First-principles data

At the r2SCAN+rVV10 level, one Kr atom in densified a-SiO2 (in the ring of 8 Si and 8 O forming one cell's limiting constriction, whose centre lies 1.84 Å from the nearest atom of the undistorted network, shortest contact 2.57 Å for Kr···O) (remark: not checked against measurements; the glass is a bond-switching model) shows a permeation barrier (highest point on the lowest-barrier path through the glass, relative to the free gas) of 2.15 eV, a diffusion activation energy E_D (maximum along the most favourable pathway through the glass, measured from the most stable site) of 2.37 eV and a zero-point energy correction to the permeation barrier of 0.02 eV. According to rev-vdW-DF2 on r2SCAN+rVV10 geometries, one NH3 molecule in hydrogenated amorphous silicon carbonitride (SiCN:H) with 21% H (modelled as Si46N32C26H28) (at one cell's bottleneck, in a ring of 9 Si, 3 C and 6 N atoms, centred 1.9 Å from the nearest atom of the undisturbed glass, closest contact H to H 1.66 Å) (remark: not checked against measurements; the glass is a bond-switching model; for the intact gas, which may also react with the glass) has a permeation barrier (highest point on the lowest-barrier path through the glass, relative to the free gas) of 1.39 eV and a diffusion activation energy E_D (maximum along the most favourable pathway through the glass, measured from the most stable site) of 2.09 eV. According to r2SCAN on r2SCAN+rVV10 geometries, one He atom in H-containing amorphous SiOCN (11 at.% H, simulated as Si40O40N18C10H14) (one cell's bottleneck, ring composition 9 Si, 1 C, 3 N, 5 O, center 2.14 Å from the nearest unperturbed host atom, shortest guest–host distance 2.19 Å (He–H)) (remark: not checked against measurements; the glass is a bond-switching model) has a permeation barrier (highest point on the lowest-barrier path through the glass, relative to the free gas) of 0.34 eV and a diffusion activation energy E_D (maximum along the most favourable pathway through the glass, measured from the most stable site) of 0.34 eV. At the rev-vdW-DF2 on r2SCAN+rVV10 geometries level, one NH3 molecule in amorphous Si36O75H6 cell representing SiO2 with one OH per six silicon atoms (in the ring of 9 Si and 9 O forming one cell's limiting constriction, whose centre lies 1.73 Å from the nearest atom of the undistorted network, shortest contact 1.88 Å for H···O) (remark: not checked against measurements; the glass is a bond-switching model) shows a permeation barrier (highest point on the lowest-barrier path through the glass, relative to the free gas) of 0.37 eV and a diffusion activation energy E_D (maximum along the most favourable pathway through the glass, measured from the most stable site) of 1.08 eV. According to r2SCAN on r2SCAN+rVV10 geometries, one Xe atom in Si22C22O33H66 supercell representing low-k OSG (SiCOH) with one terminal methyl per Si (at the bottleneck of one simulation cell, centered 0.87 Å from the nearest atom of the unperturbed glass, shortest guest–host contact Xe···H 2.90 Å) (remark: not checked against measurements; the glass is a bond-switching model; a lower path may be missing) has a permeation barrier (highest point on the lowest-barrier path through the glass, relative to the free gas) of 0.81 eV and a diffusion activation energy E_D (maximum along the most favourable pathway through the glass, measured from the most stable site) of 0.80 eV. According to rev-vdW-DF2 on r2SCAN+rVV10 geometries, one N2 molecule in H-containing amorphous SiBCN (8 at.% H, simulated as Si28B24N54C8H10) (at the bottleneck of a single glass model, ring made of 5 Si, 2 B and 7 N, centered 1.59 Å from the nearest atom of the undeformed glass, closest gas–glass pair N–H at 1.93 Å) (remark: not checked against measurements; the glass is a bond-switching model; for the intact gas, which may also react with the glass) has a permeation barrier (highest point on the lowest-barrier path through the glass, relative to the free gas) of 1.39 eV and a diffusion activation energy E_D (maximum along the most favourable pathway through the glass, measured from the most stable site) of 1.75 eV. At the r2SCAN+rVV10 level, one Cl2 molecule in BPSG (Si28B6P4O75 model, Si:B:P = 14:3:2) (at the bottleneck in one glass model, encircled by 6 Si, 1 B, 1 P and 8 O atoms, centred 1.83 Å from the closest atom of the undistorted host, tightest contact 2.69 Å from guest Cl to host O) (remark: not checked against measurements; the glass is a bond-switching model; a lower path may be missing) shows a permeation barrier (highest point on the lowest-barrier path through the glass, relative to the free gas) of 1.40 eV, a diffusion activation energy E_D (maximum along the most favourable pathway through the glass, measured from the most stable site) of 1.76 eV and a zero-point energy correction to the permeation barrier of 0.04 eV. According to PBE0-D3(BJ) on r2SCAN+rVV10 geometries, one Cl2 molecule in amorphous organosilica (SiCOH) with a quarter of its siloxane linkages replaced by Si-CH2-Si (represented by Si32C16O48H32) (migration bottleneck in a single cell, within a ring of 8 Si, 1 C and 7 O, nearest atom of the unperturbed glass 1.9 Å from the center, Cl–H the shortest contact at 2.37 Å) (remark: not checked against measurements; the glass is a bond-switching model; for the intact gas, which may also react with the glass; one of the path's saddles is unconfirmed, so the barrier may be too low) has a permeation barrier (highest point on the lowest-barrier path through the glass, relative to the free gas) of 3.94 eV and a diffusion activation energy E_D (maximum along the most favourable pathway through the glass, measured from the most stable site) of 4.40 eV. According to rev-vdW-DF2 on r2SCAN+rVV10 geometries, one Kr atom in glassy AlN (at the bottleneck of one simulation cell, centered 0.85 Å from the nearest atom of the unperturbed glass, shortest guest–host contact Kr···N 2.60 Å) (remark: not checked against measurements; a learned potential made the glass; bonds of the glass change; the gas only turns or shifts at the saddle; a lower path may be missing) has a permeation barrier (highest point on the lowest-barrier path through the glass, relative to the free gas) of 8.50 eV and a diffusion activation energy E_D (maximum along the most favourable pathway through the glass, measured from the most stable site) of 3.85 eV. At the r2SCAN on r2SCAN+rVV10 geometries level, one H2O molecule in amorphous Si44N62H26 (a model of SiN:H at 20 at.% H concentration) (bottleneck of one cell, d(center–nearest atom) = 0.76 Å in the unperturbed host, guest–host d_min = 1.76 Å for H···H) (remark: not checked against measurements; the glass is a bond-switching model; for the intact gas, which may also react with the glass; the gas reacts beyond the saddle) shows a permeation barrier (highest point on the lowest-barrier path through the glass, relative to the free gas) of 2.85 eV and a diffusion activation energy E_D (maximum along the most favourable pathway through the glass, measured from the most stable site) of 3.55 eV. At the rev-vdW-DF2 on r2SCAN+rVV10 geometries level, one Xe atom in amorphous organosilicate dielectric (SiCOH) averaging 0.67 methyl groups per silicon atom (simulated as Si27C18O45H54) (at the bottleneck of one simulation cell, centered 1.86 Å from the nearest atom of the unperturbed glass, shortest guest–host contact Xe···H 3.00 Å) (remark: not checked against measurements; the glass is a bond-switching model; one of the path's saddles is unconfirmed, so the barrier may be too low; a lower path may be missing) shows a permeation barrier (highest point on the lowest-barrier path through the glass, relative to the free gas) of 0.59 eV and a diffusion activation energy E_D (maximum along the most favourable pathway through the glass, measured from the most stable site) of 0.75 eV. At the PBE0-D3(BJ) on r2SCAN+rVV10 geometries level, one Xe atom in fluorosilicate glass (SiOF) with 7% F (modelled as Si36F8O68) (at one cell's bottleneck, in a ring of 10 Si and 10 O atoms, centred 1.17 Å from the nearest atom of the undisturbed glass, closest contact Xe to F 2.80 Å) (remark: not checked against measurements; the glass is a bond-switching model) shows a permeation barrier (highest point on the lowest-barrier path through the glass, relative to the free gas) of 1.96 eV and a diffusion activation energy E_D (maximum along the most favourable pathway through the glass, measured from the most stable site) of 2.25 eV. According to rev-vdW-DF2 on r2SCAN+rVV10 geometries, one Ar atom in amorphous SiOₓ with x = 1.75 (modelled as Si40O70) (at one cell's bottleneck, in a ring of 7 Si and 7 O atoms, centred 1.89 Å from the nearest atom of the undisturbed glass, closest contact Ar to O 2.57 Å) (remark: not checked against measurements; the glass is a bond-switching model) has a permeation barrier (highest point on the lowest-barrier path through the glass, relative to the free gas) of 1.57 eV and a diffusion activation energy E_D (maximum along the most favourable pathway through the glass, measured from the most stable site) of 1.79 eV. According to r2SCAN+rVV10, one He atom in amorphous Zr2Al2O7 (at one cell's bottleneck, in a ring of 2 Al, 2 Zr and 4 O atoms, centred 1.34 Å from the nearest atom of the undisturbed glass, closest contact He to Al 1.83 Å) (remark: not checked against measurements; a learned potential made the glass; bonds of the glass change) has a permeation barrier (highest point on the lowest-barrier path through the glass, relative to the free gas) of 1.88 eV, a diffusion activation energy E_D (maximum along the most favourable pathway through the glass, measured from the most stable site) of 1.68 eV and a zero-point energy correction to the permeation barrier of 0.09 eV. At the PBE0-D3(BJ) on r2SCAN+rVV10 geometries level, one Ar atom in hydrogenated amorphous silicon, with 10% H (modelled as H12Si108) (at one cell's bottleneck, in a ring of 11 Si atoms, centred 0.77 Å from the nearest atom of the undisturbed glass, closest contact Ar to H 2.27 Å) (remark: not checked against measurements; a learned potential made the glass) shows a permeation barrier (highest point on the lowest-barrier path through the glass, relative to the free gas) of 2.80 eV and a diffusion activation energy E_D (maximum along the most favourable pathway through the glass, measured from the most stable site) of 2.32 eV. According to rev-vdW-DF2 on r2SCAN+rVV10 geometries, one H2 molecule in glassy Al2SiO5 (bottleneck geometry for a single cell: centre to nearest atom of the empty glass 1.64 Å, ring composition 2 Al, 3 Si and 5 O, shortest guest–glass separation H···O 2.00 Å) (remark: not checked against measurements; a learned potential made the glass) has a permeation barrier (highest point on the lowest-barrier path through the glass, relative to the free gas) of 1.33 eV and a diffusion activation energy E_D (maximum along the most favourable pathway through the glass, measured from the most stable site) of 1.25 eV. According to r2SCAN+rVV10, one Ar atom in glassy Si4O5N2 (bottleneck geometry for a single cell: centre to nearest atom of the empty glass 2.01 Å, ring composition 6 Si, 3 N and 3 O, shortest guest–glass separation Ar···O 2.62 Å) (remark: not checked against measurements; a learned potential made the glass) has a permeation barrier (highest point on the lowest-barrier path through the glass, relative to the free gas) of 1.71 eV, a diffusion activation energy E_D (maximum along the most favourable pathway through the glass, measured from the most stable site) of 1.99 eV and a zero-point energy correction to the permeation barrier of 0.03 eV. According to r2SCAN+rVV10, one NH3 molecule in a-SiCN:H with 39 at.% H (modeled as Si36N22C28H54) (bottleneck of one cell, d(center–nearest atom) = 1.84 Å in the unperturbed host, guest–host d_min = 1.97 Å for H···H) (remark: not checked against measurements; the glass is a bond-switching model) has a permeation barrier (highest point on the lowest-barrier path through the glass, relative to the free gas) of -0.02 eV, a diffusion activation energy E_D (maximum along the most favourable pathway through the glass, measured from the most stable site) of 0.43 eV and a zero-point energy correction to the permeation barrier of 0.06 eV. At the r2SCAN+rVV10 level, one Xe atom in sp²-hybridized amorphous BN (at the bottleneck of one cell, in a ring of 9 B and 9 N atoms, centered 1.52 Å from the nearest atom of the unperturbed glass, shortest contact Xe–B 2.63 Å) (remark: not checked against measurements; the glass is a bond-switching model; bonds of the glass change) shows a permeation barrier (highest point on the lowest-barrier path through the glass, relative to the free gas) of 4.78 eV, a diffusion activation energy E_D (maximum along the most favourable pathway through the glass, measured from the most stable site) of 4.93 eV and a zero-point energy correction to the permeation barrier of 0.02 eV. According to rev-vdW-DF2 on r2SCAN+rVV10 geometries, one CO2 molecule in methylated silica glass (SiCOH) with three Si atoms per methyl group (simulation cell Si30C10O55H30) (at the limiting constriction of one model cell, a ring with 11 Si and 11 O, centered 2.1 Å from the closest atom of the gas-free glass, tightest contact O–H at 2.34 Å) (remark: not checked against measurements; the glass is a bond-switching model) has a permeation barrier (highest point on the lowest-barrier path through the glass, relative to the free gas) of 0.41 eV and a diffusion activation energy E_D (maximum along the most favourable pathway through the glass, measured from the most stable site) of 0.82 eV. At the r2SCAN+rVV10 level, one Cl2 molecule in phosphosilicate glass (P/Si molar ratio 0.125, simulated as Si32P4O74) (at the bottleneck of one simulation cell, centered 2.1 Å from the nearest atom of the unperturbed glass, shortest guest–host contact Cl···O 2.73 Å) (remark: not checked against measurements; the glass is a bond-switching model; what the saddle joins is unconfirmed; the top is approximate, as no saddle converged) shows a permeation barrier (highest point on the lowest-barrier path through the glass, relative to the free gas) of 1.11 eV, a diffusion activation energy E_D (maximum along the most favourable pathway through the glass, measured from the most stable site) of 1.61 eV and a zero-point energy correction to the permeation barrier of 0.04 eV. According to rev-vdW-DF2 on r2SCAN+rVV10 geometries, one Xe atom in amorphous Si-O-C network in which 9% of the atoms are C and none are H (model stoichiometry Si42C10O64) (remark: not checked against measurements; the glass is a bond-switching model; in some cells the top is approximate, as no saddle converged) has a median permeation barrier over 5 cells (highest point on the lowest-barrier path through the glass, relative to the free gas) of 2.15 eV and an activation energy for diffusion, from the most stable site to the top of the easiest path through the glass (median of 5 cells) of 2.55 eV. At the PBE0-D3(BJ) on r2SCAN+rVV10 geometries level, one CO molecule in amorphous hydrogenated carbon (a-C:H) containing 36 at.% hydrogen (C96H54 model) (remark: not checked against measurements; the glass is a bond-switching model; for the intact gas, which may also react with the glass; in some cells a lower path may be missing) shows a median permeation barrier over 5 cells (highest point on the lowest-barrier path through the glass, relative to the free gas) of 1.64 eV and an activation energy for diffusion, from the most stable site to the top of the easiest path through the glass (median of 5 cells) of 1.52 eV. At the rev-vdW-DF2 on r2SCAN+rVV10 geometries level, one H2O molecule in amorphous Si44O66 (SiOₓ, x = 1.5) (in the ring of 10 Si and 9 O forming one cell's limiting constriction, whose centre lies 2.52 Å from the nearest atom of the undistorted network, shortest contact 1.76 Å for H···O) (remark: not checked against measurements; the glass is a bond-switching model) shows a permeation barrier (highest point on the lowest-barrier path through the glass, relative to the free gas) of -0.10 eV and a diffusion activation energy E_D (maximum along the most favourable pathway through the glass, measured from the most stable site) of 0.43 eV.